compound & case & theory & remark & result \\
\hline
the reaction SiH3Cl* → SiH2Cl* + H* on Si-terminated NbSi2(10-12) precovered with 5.2 I per nm² & 1.53 nm² cell & RPBE//rev-vdW-DF2 & not checked against measurements & reaction energy (each species adsorbed separately) -0.40 eV \\
the reaction HCOOH* → HCO* + OH* on Mo(321) precovered with 1.2 C6H6 per nm² & 1.67 nm² cell & rev-vdW-DF2 & not checked against measurements & reaction energy (each species adsorbed separately) -1.69 eV \\
splitting of surface-bound Al(CH₃CH(CH₂)CH₃) into Al and CH₃CH(CH₂)CH₃ adsorbates on a NiAl(100) slab terminated by a layer of aluminum & - & RPBE//rev-vdW-DF2 & this method puts whole depositions too far uphill & reaction energy (each species adsorbed separately) 0.06 eV \\
otherwise H-covered 3C-SiC(001)-2×1 & reaction SiHCl(g) → SiHCl* (addition to dangling bonds; the Si atom bridges the two sites) at the two atoms of one dimer (bare Si and bare Si), 1.52 nm² cell & HSE06-D3(BJ)//r2SCAN+rVV10 & not checked against measurements; other bonds change too; the product isn't quite the equation's & reaction energy (from the separated reactants to the product) -3.84 eV \\